DFT results

crystal & symmetry & system & method & remark & result \\
\hline
CdNiF4 & Cmmm & - & PBEsol & - & magnetic moment 0.33 μB per atom \\
Tl2HgSe2 & Pbam & - & HSE06 & - & theoretical band gap 1.60 eV \\
Sc₄CoNi₃ & P4/mmm, No. 123 & - & BEEF-vdW & - & density of states within about 0.2 eV of the Fermi level 0.628 states/eV per atom; spin polarisation near the Fermi level 1.93 %; largest spin moment on one atom 0.568 μB \\
InAu2Sb & P4/mmm & - & TM & - & density of states within about 0.4 eV of the Fermi level 0.412 states/eV per atom \\
SiP & R3m & - & LDA & - & electron effective mass 0.30 electron masses \\
Y3Sb2Se & P-3m1 & - & HSE06 & doubtful: it includes the strain energy of another functional's geometry & formation energy -1.61 eV per atom \\
Ca₂AgAuAs₂ & P-6m2, No. 187 & (11-20) surface plane, 6.6 Å thick film & r2SCAN+SOC & - & theoretical band gap 0.25 eV \\
ordered MgS₀.₅Te₀.₅ & I-42d, No. 122 & (110) surface plane, 4.3 Å thick film & PBEsol & - & ionization energy 6.17 eV \\